compound  symmetry  case  method  remark  result
Pt₅AgP  P4/mmm, #123  -  r2SCAN meta-GGA  -  heat of formation -0.22 eV per atom
ordered AgIn₀.₅Ga₀.₅Se₂  I-4, #82  -  r2SCAN+rVV10  -  magnetic moment 0.00 μB/atom
Ta₁₂InGa₃SnC₈  P3m1, #156  -  r2SCAN meta-GGA  -  bulk modulus B 209 GPa
LaZr₂VO₈  I-42m, #121  -  r2SCAN meta-GGA  -  V/N 12.6 Å³/atom
Ti₃Sn₉O₁₆  C222, #21  -  HSE06 hybrid DFT  -  calculated E_gap 2.07 eV
Ni₄Be₃Si  R-3m, #166  -  r2SCAN meta-GGA  -  ρ 6.46 g cm⁻³; signed distance to the hull of all other phases (positive above) 7 meV atom⁻¹; N(EF) 0.52 per eV per atom
GaAl3Sb4  P-43m  -  r2SCAN+rVV10  -  shear modulus G 33 GPa; Young's modulus of elasticity 82 GPa
Mo₁₃C₁₀(001) surface  Imm2, #44  slab: large  RPBE  -  RPBE adsorption energy of H -0.09 eV; adsorption energy of CO calculated with the RPBE functional -0.69 eV; ΔE_H* − ΔE_CO* from RPBE 0.60 eV
ordered Rb₀.₅Na₀.₂₅Li₀.₂₅CaI₃  P2₁/c, #14  -  r2SCAN+rVV10  -  magnetic moment 0.00 μB/atom
MgZn₂BeS₄  Pc, #7  -  HISS  -  calculated Eg (HISS) 4.76 eV; calculated HISS minimum direct gap minus fundamental gap 0.00 eV
NiPSe  Pbcn, #60  -  r2SCAN meta-GGA  -  bulk modulus B 54 GPa
Ca₄TiN₄  P-1, #2  -  r2SCANh  -  calculated E_gap 2.53 eV
Tl₂OsO₅  P2₁/c, #14  -  r2SCAN meta-GGA  -  ρ 8.30 g cm⁻³; signed distance to the hull of all other phases (positive above) 32 meV atom⁻¹; cohesive energy 4.30 eV per atom
AgHfSbSe₄(111) surface  P4₁22, #91  -  r2SCAN meta-GGA  -  E_surf 0.38 J m-2
LiGdAg3Ir3(SO4)8  P-1  (110) surface  r2SCAN meta-GGA  may be polar  E_surf 0.66 J m-2
ZnZr₂N₂Se₂  R3m, #160  -  HSE06 hybrid DFT  -  calculated smallest valence-to-conduction band separation at the same k-point 2.60 eV; calculated Eg^SOC 1.07 eV
ordered CuIn₀.₅Ga₀.₅S₂  I-42m, #121  -  DD-r2SCANH with spin-orbit coupling  -  offset of the lowest direct gap above the band gap computed with DD-r²SCANH 0.00 eV
W₂NiPt₃  Cm, #8  -  r2SCAN meta-GGA  -  bulk modulus B 302 GPa
RhSbS(010) surface  Pca2₁, #29  slab: large  the study of adsorption in HSE06 (starting from r2SCAN+rVV10's structures)  -  adsorption energy E_ads of CO calculated with the HSE06 hybrid functional -1.31 eV
TbCu₂Al  Fm-3m, #225  -  GGA-PBEsol  -  ρ 8.00 g cm⁻³; N(EF) 0.35 per eV per atom
Mn2ScNbO6  R3  -  r2SCAN+U  -  ρ 4.91 g cm⁻³; signed distance to the hull of all other phases (positive above) 19 meV atom⁻¹
strontium dibromide(100) surface  Pa-3, #205  -  r2SCAN+rVV10  -  E_surf 0.36 J m-2
tungsten hexaazide(10-11) surface  P-3, #147  -  r2SCAN+rVV10  perhaps lowered by a distortion  E_surf 0.14 J m-2
ordered Sn₀.₁₂₅Ge₀.₈₇₅(111) surface  P-43m, #215  -  r2SCAN meta-GGA  -  E_surf 1.12 J m-2